Relaxed structures from a DFT study of interstitial La at the 90° Shockley partial in Si (Fd-3m)

They can include metastable forms and reference structures, such as a clean host or a free molecule. Learned potentials proposed many of the starting structures, and made any amorphous part.

The defect in the dipole's cell (LaSi576, net moment 1 μB), relaxed in r2SCAN:
577
Lattice="18.8433 -18.9121 -0.0004 21.0148 18.9121 -0.0003 0 0 15.3992" pbc="T T T"
Si 16.456 -13 0.033
Si 23.097 -12.974 0.041
Si 18.671 -12.208 0.031
Si 25.27 -12.127 0.039
Si 11.934 -9.843 0.024
Si 7.481 -6.648 0.044
Si 9.711 -5.786 0.04
Si 28.21 2.744 0.006
Si 30.694 5.902 0.016
Si 32.954 6.67 0.028
Si 26.254 9.069 0.005
Si 28.492 9.868 0.029
Si 15.195 12.156 0.041
Si 21.772 12.205 0.024
Si 17.39 12.934 0.006
Si 23.983 13.002 0.037
Si 17.335 15.266 0.025
Si 21.021 -16.145 0.082
Si 16.566 -15.36 0.07
Si 9.703 -3.37 0.061
Si 31.962 -2.819 0.104
Si 5.085 -2.742 0.093
Si 38.117 -0.406 0.085
Si 35.914 0.38 0.06
Si 35.377 2.711 0.08
Si 8.649 2.906 0.126
Si 30.67 3.532 0.056
Si 4.353 3.582 0.09
Si 23.893 15.361 0.069
Si 19.485 16.138 0.053
Si 4.756 -0.386 0.241
Si 2.503 0.409 0.16
Si 9.096 0.627 0.523
Si 32.652 -0.606 0.692
Si 11.36 0.632 1.425
Si 15.732 -0.401 1.7
Si 19.874 -3.558 1.849
Si 13.149 -3.477 1.824
Si 15.444 -2.747 1.827
Si 34.742 -0.608 1.82
Si 22.297 -0.39 1.834
Si 28.774 -0.407 1.846
Si 17.985 0.389 1.776
Si 24.509 0.43 1.836
Si 18.277 2.736 1.831
Si 11.776 2.915 1.786
Si 13.99 3.597 1.81
Si 15.276 -12.26 1.946
Si 15.271 -9.875 1.92
Si 21.951 -9.839 1.921
Si 28.524 -9.781 1.874
Si 17.505 -9.08 1.914
Si 24.148 -9.021 1.917
Si 30.74 -6.76 1.867
Si 17.542 -6.714 1.88
Si 24.168 -6.677 1.886
Si 13.085 -5.856 1.877
Si 19.772 -5.917 1.88
Si 26.377 -5.89 1.874
Si 26.446 -3.547 1.86
Si 28.653 -2.77 1.876
Si 22.101 -2.745 1.853
Si 24.912 2.766 1.877
Si 20.509 3.545 1.853
Si 27.189 3.563 1.946
Si 14.054 5.936 1.85
Si 20.631 5.902 1.881
Si 27.304 5.921 1.929
Si 16.263 6.695 1.875
Si 22.859 6.704 1.896
Si 9.689 6.813 1.864
Si 16.291 9.037 1.913
Si 22.904 9.065 1.921
Si 11.904 9.83 1.867
Si 18.492 9.833 1.917
Si 25.132 9.857 1.934
Si 18.469 12.182 1.949
Si 17.707 -16.153 1.995
Si 19.902 -15.349 1.999
Si 19.791 -12.994 1.96
Si 21.988 -12.192 1.959
Si 10.814 -9.023 1.951
Si 10.831 -6.62 1.953
Si 32.93 -5.999 1.976
Si 6.328 -5.88 1.974
Si 6.261 -3.508 2.006
Si 35.099 -2.911 1.963
Si 8.479 -2.645 2.021
Si 31.722 2.668 2.028
Si 5.447 2.775 2.025
Si 34.071 3.399 1.968
Si 7.572 3.673 2.037
Si 34.052 5.813 1.953
Si 7.512 6.005 1.968
Si 29.571 6.657 1.972
Si 29.606 9.054 1.958
Si 25.118 12.225 1.958
Si 20.661 12.989 1.955
Si 20.569 15.343 1.987
Si 22.759 16.15 2.002
Si 32.91 -3.67 2.055
Si 1.443 -0.402 2.084
Si 39.053 0.402 2.06
Si 5.821 0.428 2.19
Si 31.107 0.348 2.273
Si 8.098 -0.306 2.381
Si 12.373 -0.304 3.421
Si 14.662 0.402 3.601
Si 12.03 -2.646 3.74
Si 19.029 -0.409 3.724
Si 25.559 -0.392 3.743
Si 27.771 0.395 3.739
Si 14.995 2.745 3.727
Si 10.776 3.767 3.735
Si 18.625 -9.86 3.842
Si 25.226 -9.816 3.845
Si 14.161 -9.061 3.84
Si 20.841 -9.061 3.839
Si 27.423 -9.039 3.803
Si 14.193 -6.679 3.805
Si 20.868 -6.704 3.807
Si 27.422 -6.719 3.796
Si 29.64 -6.037 3.786
Si 16.442 -5.913 3.799
Si 23.08 -5.895 3.806
Si 29.644 -3.73 3.778
Si 16.539 -3.551 3.76
Si 23.168 -3.543 3.779
Si 18.793 -2.762 3.771
Si 25.382 -2.746 3.776
Si 21.257 0.41 3.758
Si 21.578 2.755 3.785
Si 17.217 3.531 3.759
Si 23.829 3.564 3.805
Si 17.327 5.886 3.795
Si 23.958 5.924 3.825
Si 10.781 6.073 3.777
Si 19.542 6.688 3.809
Si 12.999 6.75 3.776
Si 19.584 9.043 3.839
Si 13.001 9.073 3.795
Si 15.206 9.824 3.841
Si 21.795 9.847 3.85
Si 21.017 -16.152 3.929
Si 16.517 -15.383 3.893
Si 16.432 -13.019 3.873
Si 23.087 -12.987 3.889
Si 18.653 -12.222 3.873
Si 25.258 -12.149 3.887
Si 11.926 -9.863 3.869
Si 7.483 -6.647 3.895
Si 9.713 -5.786 3.891
Si 9.707 -3.37 3.91
Si 5.087 -2.744 3.942
Si 37.86 -0.419 3.915
Si 35.523 0.338 3.885
Si 28.299 2.711 3.857
Si 35.303 2.71 3.886
Si 4.348 3.573 3.939
Si 30.684 5.833 3.916
Si 32.931 6.647 3.881
Si 26.201 6.719 3.853
Si 26.25 9.087 3.867
Si 28.493 9.871 3.886
Si 15.182 12.155 3.891
Si 21.773 12.205 3.877
Si 17.364 12.963 3.882
Si 23.984 13 3.888
Si 17.292 15.306 3.934
Si 23.894 15.358 3.92
Si 19.446 16.15 3.91
Si 31.773 -2.859 3.97
Si 2.51 0.406 4.008
Si 8.651 2.906 3.974
Si 30.629 3.435 3.968
Si 4.762 -0.389 4.091
Si 31.146 -0.621 4.44
Si 9.101 0.628 4.37
Si 11.362 0.633 5.273
Si 28.947 -0.643 5.421
Si 15.722 -0.401 5.559
Si 17.972 0.39 5.639
Si 11.775 2.916 5.635
Si 28.522 -9.788 5.725
Si 30.735 -6.777 5.721
Si 17.551 -6.702 5.729
Si 24.147 -6.702 5.735
Si 13.085 -5.859 5.726
Si 19.781 -5.91 5.729
Si 26.351 -5.936 5.72
Si 19.881 -3.553 5.7
Si 26.392 -3.605 5.701
Si 13.148 -3.479 5.674
Si 28.601 -2.931 5.687
Si 15.442 -2.747 5.679
Si 22.111 -2.743 5.706
Si 22.329 -0.391 5.678
Si 24.556 0.424 5.677
Si 18.272 2.737 5.687
Si 24.924 2.764 5.729
Si 20.504 3.547 5.711
Si 13.989 3.597 5.657
Si 14.053 5.935 5.695
Si 20.628 5.903 5.734
Si 16.262 6.692 5.722
Si 9.689 6.808 5.715
Si 11.905 9.818 5.722
Si 17.678 -16.157 5.822
Si 19.88 -15.358 5.836
Si 13.084 -13.029 5.805
Si 19.778 -13.003 5.803
Si 15.31 -12.221 5.795
Si 21.977 -12.204 5.805
Si 21.938 -9.851 5.769
Si 15.289 -9.85 5.768
Si 17.519 -9.065 5.763
Si 10.815 -9.03 5.799
Si 24.134 -9.043 5.766
Si 10.832 -6.625 5.802
Si 32.917 -5.979 5.808
Si 6.33 -5.88 5.825
Si 34.993 -2.779 5.836
Si 38.975 0.392 5.838
Si 27.208 3.54 5.769
Si 34.164 3.509 5.823
Si 27.312 5.906 5.774
Si 7.511 6.002 5.818
Si 22.856 6.706 5.751
Si 29.575 6.656 5.832
Si 16.291 9.033 5.757
Si 22.904 9.066 5.774
Si 29.606 9.051 5.815
Si 18.49 9.833 5.766
Si 25.129 9.866 5.792
Si 18.464 12.182 5.797
Si 25.118 12.231 5.812
Si 20.654 12.998 5.8
Si 20.563 15.356 5.83
Si 22.754 16.153 5.843
Si 32.856 -3.645 5.876
Si 6.265 -3.509 5.854
Si 8.482 -2.644 5.869
Si 1.394 -0.404 5.889
Si 34.577 -0.436 5.918
Si 31.931 2.675 5.873
Si 5.449 2.774 5.872
Si 7.574 3.671 5.886
Si 5.833 0.429 6.033
Si 8.106 -0.306 6.229
Si 32.304 0.339 6.2
Si 12.367 -0.303 7.273
Si 28 0.324 7.364
Si 25.709 -0.393 7.528
Si 14.652 0.406 7.455
Si 27.424 -6.723 7.647
Si 29.646 -6.048 7.642
Si 16.448 -5.909 7.65
Si 29.647 -3.743 7.626
Si 16.543 -3.547 7.611
Si 23.187 -3.532 7.632
Si 18.799 -2.759 7.622
Si 25.408 -2.739 7.622
Si 12.028 -2.647 7.59
Si 19.044 -0.407 7.573
Si 21.284 0.409 7.602
Si 28.376 2.668 7.64
Si 14.987 2.751 7.58
Si 21.587 2.756 7.635
Si 17.209 3.534 7.611
Si 10.775 3.766 7.586
Si 17.322 5.888 7.646
Si 10.781 6.071 7.629
Si 13.001 6.74 7.626
Si 13.007 9.058 7.644
Si 16.558 -15.354 7.749
Si 16.457 -12.994 7.724
Si 23.085 -12.988 7.735
Si 18.672 -12.205 7.724
Si 25.257 -12.151 7.736
Si 11.931 -9.854 7.721
Si 18.636 -9.846 7.693
Si 25.225 -9.818 7.695
Si 14.168 -9.054 7.69
Si 20.851 -9.051 7.691
Si 27.423 -9.042 7.655
Si 14.197 -6.674 7.656
Si 20.878 -6.694 7.659
Si 7.484 -6.647 7.747
Si 23.091 -5.888 7.658
Si 9.713 -5.788 7.739
Si 23.842 3.561 7.655
Si 23.961 5.921 7.675
Si 19.537 6.688 7.659
Si 26.208 6.707 7.696
Si 32.947 6.659 7.732
Si 19.582 9.042 7.685
Si 26.254 9.079 7.714
Si 15.207 9.825 7.68
Si 21.791 9.85 7.697
Si 28.494 9.87 7.738
Si 15.183 12.157 7.716
Si 21.772 12.209 7.719
Si 17.359 12.985 7.714
Si 23.982 13.006 7.735
Si 17.271 15.338 7.743
Si 21.012 -16.151 7.765
Si 9.706 -3.372 7.76
Si 31.782 -2.878 7.82
Si 5.088 -2.741 7.785
Si 37.968 -0.401 7.793
Si 2.496 0.405 7.814
Si 35.712 0.396 7.79
Si 35.36 2.752 7.75
Si 8.649 2.906 7.824
Si 30.716 3.385 7.778
Si 4.345 3.572 7.781
Si 30.714 5.801 7.75
Si 23.896 15.364 7.762
Si 19.444 16.154 7.753
Si 4.753 -0.387 7.916
Si 31.337 -0.595 8.223
Si 9.1 0.629 8.221
Si 11.359 0.635 9.127
Si 29.063 -0.594 9.173
Si 15.724 -0.4 9.405
Si 26.445 -3.572 9.546
Si 13.147 -3.477 9.524
Si 28.666 -2.881 9.536
Si 15.442 -2.746 9.528
Si 22.39 -0.387 9.505
Si 17.976 0.39 9.484
Si 24.65 0.41 9.477
Si 18.27 2.738 9.534
Si 11.774 2.918 9.488
Si 13.986 3.603 9.514
Si 15.327 -12.209 9.646
Si 15.298 -9.839 9.619
Si 21.952 -9.838 9.62
Si 28.523 -9.788 9.578
Si 17.528 -9.056 9.614
Si 10.818 -9.026 9.65
Si 24.147 -9.028 9.617
Si 30.753 -6.798 9.563
Si 17.558 -6.695 9.58
Si 24.168 -6.684 9.587
Si 32.938 -6.002 9.647
Si 13.086 -5.857 9.576
Si 19.789 -5.903 9.581
Si 26.376 -5.911 9.571
Si 19.891 -3.545 9.55
Si 22.125 -2.736 9.553
Si 24.962 2.755 9.565
Si 20.503 3.546 9.555
Si 27.264 3.505 9.573
Si 14.049 5.944 9.555
Si 20.627 5.901 9.58
Si 27.332 5.881 9.604
Si 16.259 6.699 9.572
Si 22.854 6.706 9.597
Si 9.687 6.808 9.567
Si 16.288 9.041 9.603
Si 22.902 9.067 9.62
Si 11.912 9.803 9.569
Si 18.489 9.836 9.607
Si 25.129 9.862 9.637
Si 18.467 12.186 9.626
Si 20.661 12.995 9.645
Si 17.72 -16.14 9.672
Si 19.912 -15.342 9.687
Si 13.101 -13.015 9.656
Si 19.796 -12.988 9.654
Si 21.992 -12.191 9.656
Si 10.832 -6.622 9.653
Si 6.327 -5.873 9.671
Si 32.9 -3.677 9.7
Si 6.261 -3.503 9.701
Si 35.028 -2.781 9.674
Si 8.48 -2.644 9.718
Si 1.468 -0.396 9.739
Si 34.698 -0.424 9.747
Si 39.095 0.418 9.683
Si 31.982 2.65 9.719
Si 5.441 2.774 9.72
Si 34.196 3.526 9.676
Si 7.568 3.67 9.735
Si 7.509 6.001 9.668
Si 29.594 6.635 9.663
Si 29.613 9.04 9.66
Si 25.117 12.229 9.657
Si 20.574 15.349 9.664
Si 22.764 16.154 9.687
Si 5.818 0.428 9.872
Si 32.448 0.322 10.036
Si 8.095 -0.306 10.072
Si 12.367 -0.304 11.123
Si 28.014 0.362 11.091
Si 14.655 0.405 11.303
Si 12.027 -2.647 11.44
Si 19.06 -0.407 11.409
Si 25.737 -0.388 11.38
Si 21.308 0.405 11.426
Si 14.99 2.748 11.429
Si 10.772 3.769 11.438
Si 18.646 -9.836 11.544
Si 25.232 -9.811 11.547
Si 14.173 -9.049 11.541
Si 20.86 -9.042 11.541
Si 27.428 -9.03 11.507
Si 14.198 -6.67 11.506
Si 20.888 -6.686 11.51
Si 27.438 -6.709 11.499
Si 29.67 -6.06 11.48
Si 16.45 -5.906 11.499
Si 23.103 -5.878 11.508
Si 29.709 -3.76 11.455
Si 16.544 -3.544 11.46
Si 23.202 -3.524 11.48
Si 18.802 -2.757 11.468
Si 25.427 -2.729 11.462
Si 28.391 2.676 11.494
Si 21.591 2.754 11.473
Si 17.211 3.536 11.46
Si 23.846 3.552 11.483
Si 17.322 5.891 11.494
Si 23.962 5.914 11.515
Si 10.78 6.076 11.482
Si 19.539 6.687 11.505
Si 26.212 6.69 11.527
Si 12.997 6.757 11.487
Si 19.583 9.041 11.528
Si 13.002 9.081 11.511
Si 15.21 9.827 11.534
Si 21.793 9.848 11.546
Si 21.019 -16.146 11.625
Si 16.599 -15.337 11.598
Si 16.475 -12.98 11.574
Si 23.09 -12.982 11.589
Si 18.687 -12.194 11.576
Si 25.261 -12.145 11.589
Si 11.935 -9.848 11.573
Si 7.48 -6.642 11.59
Si 9.711 -5.786 11.589
Si 9.703 -3.369 11.61
Si 5.089 -2.741 11.637
Si 38.086 -0.397 11.611
Si 35.878 0.422 11.56
Si 35.414 2.762 11.585
Si 30.745 3.378 11.609
Si 4.35 3.577 11.638
Si 30.727 5.805 11.598
Si 32.96 6.666 11.58
Si 26.255 9.069 11.555
Si 28.49 9.876 11.573
Si 15.196 12.157 11.568
Si 21.774 12.206 11.567
Si 17.38 12.964 11.554
Si 23.984 13.003 11.584
Si 17.316 15.31 11.565
Si 23.897 15.361 11.611
Si 19.478 16.149 11.593
Si 31.864 -2.937 11.655
Si 2.527 0.413 11.68
Si 8.646 2.908 11.675
Si 4.771 -0.384 11.777
Si 31.454 -0.654 11.974
Si 9.089 0.628 12.07
Si 29.14 -0.716 12.732
Si 11.354 0.632 12.975
Si 28.685 -2.904 13.341
Si 15.732 -0.4 13.251
Si 22.377 -0.387 13.348
Si 17.987 0.39 13.324
Si 24.632 0.408 13.319
Si 11.772 2.914 13.336
Si 28.529 -9.772 13.431
Si 17.559 -6.691 13.429
Si 24.174 -6.677 13.439
Si 30.752 -6.735 13.444
Si 13.086 -5.857 13.426
Si 19.789 -5.902 13.429
Si 26.382 -5.892 13.424
Si 26.448 -3.551 13.397
Si 13.148 -3.476 13.374
Si 19.892 -3.545 13.397
Si 15.443 -2.746 13.377
Si 22.124 -2.736 13.399
Si 18.277 2.738 13.381
Si 24.933 2.752 13.408
Si 20.511 3.546 13.4
Si 27.218 3.499 13.402
Si 13.986 3.598 13.361
Si 14.052 5.937 13.401
Si 20.63 5.903 13.429
Si 27.318 5.877 13.449
Si 16.26 6.698 13.424
Si 22.859 6.702 13.442
Si 9.691 6.82 13.419
Si 11.908 9.85 13.44
Si 17.714 -16.143 13.54
Si 19.907 -15.342 13.548
Si 13.123 -12.987 13.507
Si 19.795 -12.988 13.51
Si 15.345 -12.194 13.498
Si 21.993 -12.188 13.509
Si 15.304 -9.829 13.471
Si 21.954 -9.835 13.473
Si 17.533 -9.051 13.464
Si 10.816 -9.024 13.498
Si 24.151 -9.021 13.468
Si 10.831 -6.62 13.503
Si 32.961 -6.004 13.51
Si 6.327 -5.879 13.522
Si 35.101 -2.84 13.504
Si 35.007 -0.478 13.5
Si 39.117 0.418 13.549
Si 32.099 2.735 13.535
Si 34.294 3.561 13.53
Si 7.514 6.009 13.521
Si 29.568 6.665 13.479
Si 16.29 9.041 13.458
Si 22.903 9.064 13.468
Si 29.603 9.06 13.495
Si 18.495 9.824 13.456
Si 25.132 9.856 13.482
Si 18.478 12.168 13.473
Si 25.117 12.225 13.507
Si 20.666 12.989 13.496
Si 20.582 15.344 13.519
Si 22.769 16.153 13.541
Si 32.953 -3.682 13.563
Si 6.258 -3.507 13.555
Si 8.477 -2.644 13.57
Si 1.484 -0.395 13.598
Si 5.446 2.778 13.575
Si 7.572 3.676 13.588
Si 32.863 0.334 13.703
Si 5.818 0.43 13.739
Si 8.094 -0.305 13.931
La 30.327 0.638 14.793
Si 12.37 -0.304 14.97
Si 14.66 0.404 15.149
Si 16.447 -5.908 15.349
Si 16.544 -3.547 15.309
Si 23.171 -3.55 15.332
Si 18.799 -2.758 15.316
Si 25.39 -2.769 15.327
Si 12.027 -2.647 15.289
Si 19.055 -0.408 15.257
Si 25.504 -0.426 15.316
Si 27.672 0.348 15.29
Si 21.297 0.407 15.276
Si 14.993 2.747 15.277
Si 21.59 2.755 15.326
Si 17.215 3.534 15.308
Si 23.842 3.557 15.338
Si 10.774 3.766 15.286
Si 17.325 5.889 15.344
Si 10.782 6.072 15.329
Si 13.001 6.746 15.33
Si 18.634 -9.85 15.396
Si 25.249 -9.786 15.396
Si 14.17 -9.05 15.392
Si 20.847 -9.055 15.392
Si 27.45 -8.987 15.356
Si 14.197 -6.671 15.357
Si 20.871 -6.701 15.36
Si 27.473 -6.649 15.351
Si 23.082 -5.897 15.358
Si 29.693 -5.893 15.355
Si 29.731 -3.53 15.354
Si 23.961 5.916 15.366
Si 19.541 6.689 15.357
Si 26.211 6.692 15.381
Si 19.582 9.044 15.385
Si 13.007 9.068 15.351
Si 15.21 9.825 15.393
Si 21.794 9.846 15.397
